GaAlBAs3 (space group Cm) by HSE => K0 89 GPa
cubic HfWMn4 (space group F-43m) by SevenNet-l3i5 (machine-learned potential) => K0 229 GPa
rhombohedral ordered In0.4Ga0.6As0.2Sb0.8 (space group R3m) by PET-OMat-S (machine-learned potential) => K0 42 GPa
orthorhombic RuGa (space group Immm) by GGA-PBEsol => K0 207 GPa
tetragonal V8Cd (space group I4/mmm) by PET-MAD-S 1.6 (machine-learned potential) => K0 145 GPa
PdPtFeTe6 (space group P312) by MACE-MPA-0 (machine-learned potential) => K0 43 GPa
tetragonal V3NbRu2 (space group P4/mmm) by GGA-PBEsol => K0 241 GPa
orthorhombic LaPd4Ga (space group Cmmm) by GGA-PBEsol => K0 142 GPa